Calculated properties

At the DFT (PBEsol) level, triclinic AgCuMg2K2Se4 in P-1 shows a volume of 26.0 Å³/atom. At the r²SCAN+SOC level, trigonal Hf6In2N (hafnium indium nitride) in P-3m1 shows a volume of 19.5 Å³/atom. According to DFT (PBEsol), tetragonal TaAuAl intermetallic in P4/nmm has a volume of 16.8 Å³/atom. According to r2SCAN meta-GGA, tetragonal Ti2MoGa2 intermetallic in P4/mbm has a volume of 15.7 Å³/atom.